Calculated properties

Task: estimate the r2SCAN result for the H-H pair (H_i–H_i) in corundum (aluminum oxide) (charge +2, C1 symmetry, atom: the other of the defect's two H, with 1 O as neighbours).
Answer: H···O distance to the nearest acceptor that the O–H bond points toward 1.7 Å, donor–acceptor distance d(O···O) for the closest acceptor faced by O–H 2.68 Å and angle at H between the donor O and the nearest acceptor (O) that the O-H group faces 174 degrees